GaIn3Te4 (space group Cmmm), Pb-on-Ga substitution (Pb_Ga), 1 in 4 by mTASK => DOS near EF (about ±0.4 eV) 0.380 states/eV per atom
awaruite (FeNi3), In-on-Ni substitution (In_Ni), 16.7% In by r2SCAN => DOS near EF (about ±0.4 eV) 0.831 states/eV per atom, spin polarization ratio near the Fermi energy -63.74 %, total magnetization of the cell 9.288 Bohr magnetons, largest local magnetic moment (spin contribution) 3.094 Bohr magnetons